Ba3ZrO5 (C2/c) | r2SCAN meta-GGA | volume 18 Å³ per atom
LaNiAsH (P3m1) | r2SCAN meta-GGA | phonon-limited resistivity at 300 K 26 μΩ cm
Li5Rh2AlSi2 (R3m), element: Al | r2SCAN meta-GGA | mean screening shift of Al 2p3/2 0.36 eV
Rb2BeTiO4 (F-43m) | HSE06 hybrid DFT | calculated band gap 5.3 eV
LaAlTeO6 (P312), temperature: 300, grain: 20 | r2SCAN meta-GGA | lattice thermal conductivity in its best direction at 300 K by the Boltzmann equation in r2SCAN 8.82 W/(m K) | mean lattice thermal conductivity with one isotope of each element at 300 K by the Boltzmann equation in r2SCAN 8.33 W/(m K) | share of the heat-carrying phonons' scattering that is by four-phonon collisions at 300 K by the Boltzmann equation in r2SCAN 4 % | free path beyond which half of the heat is carried at 300 K by the Boltzmann equation in r2SCAN 29.9 nm
LuCl3 (lutetium trichloride) (P63/mmc) | an optimally tuned hybrid (PBE-based) | tuned share of exact exchange at short range 43.8 % | spread of the Wannier function that it's tuned on 1.38 Å²
MoSe3 (molybdenum triselenide) (P21/m) | r2SCAN+rVV10 | calculated band gap 0.0 eV
NaAsS2 (P21/c) | r2SCAN meta-GGA | density 2.83 g/cm³ | energy above competing phases 6 meV/atom | cohesive energy 3.17 eV/atom; vs experimental value: density = 2.86 g/cm³ (monoclinic, directly measured density)
RbK2Te3 (Cmcm) | r2SCAN+rVV10 | formation energy -1.0 eV per atom
Li2CdBr4 (Pmn21) | r2SCAN+rVV10 | lowest optical vibration at Γ 32 cm⁻¹ | highest vibration at Γ, with the longitudinal shift 374 cm⁻¹ | mean frequency of the polar vibrations 119 cm⁻¹
RaSrMg2S4 (Cm) | r2SCAN+rVV10 | lowest optical vibration at Γ 69 cm⁻¹ | highest vibration at Γ, with the longitudinal shift 441 cm⁻¹ | mean frequency of the polar vibrations 111 cm⁻¹
PtAuZn2 (P4/mmm) | r2SCAN meta-GGA | lowest plasma frequency of any direction 6.32 eV | highest plasma frequency of any direction 8.24 eV | root-mean-square Fermi velocity 10.64 10⁵ m/s | resistivity times mean free path 11.6 10⁻¹⁶ Ω m² | resistivity times mean free path, along the best axis 10.2 10⁻¹⁶ Ω m² | resistivity times mean free path, along the worst axis 12.4 10⁻¹⁶ Ω m²
ZrCl4 (zirconium chloride) (Pca21) | HSE06 with spin-orbit coupling | overall share of the valence edge's spins on one axis in HSE06 76 % | valley splitting of the valence edge in HSE06 0.000 meV
RbNaNb2O6 (P4mm) | r2SCAN meta-GGA | magnetic moment 0.0 μB per atom
PbYCuSe3 (Cmcm) | r2SCAN meta-GGA | calculated band gap 1.5 eV
ThBeSn (P63/mmc) | r2SCAN meta-GGA | magnetic moment 0.0 μB per atom
Sc2Ni2Sn (Immm) | r2SCAN meta-GGA | density 6.33 g/cm³ | energy above competing phases 29 meV/atom | cohesive energy 4.70 eV/atom | states at Fermi level 0.62 per eV per atom
NaTlBi2S4 (C2/m) | r2SCAN+rVV10 | formation energy -0.7 eV per atom
PtCd (P4/mmm) | r2SCAN meta-GGA | share of sunlight that a flat surface absorbs 35 % | plasmonic quality −ε1/ε2 at 633 nm 0.39 | reflectance at 633 nm 60 % | transmittance of daylight through a film 10 nm thick 31 %
BS2 (boron disulfide) (P21/c) | r2SCAN with independent particles and HSE06's gap, at 589 nm | birefringence at 589 nm, if that lies below the direct gap 0.738 | refractive index at 589 nm, if that lies below the direct gap 2.17
Cd2PtTe2Br4 (P-3m1) | vdW-DF3-opt2 | volume 28 Å³ per atom
KNa2Bi (Pnma) | HSE06 hybrid DFT | calculated least direct gap 0.32 eV
Lu2Rh (I4/mmm) | r2SCAN meta-GGA | share of sunlight that a flat surface absorbs 43 % | plasmonic quality −ε1/ε2 at 633 nm 0.44 | reflectance at 633 nm 58 % | transmittance of daylight through a film 10 nm thick 46 %
ZnGaSiAs3 (Cm) | r2SCAN+rVV10 | electron effective mass 0.25 electron masses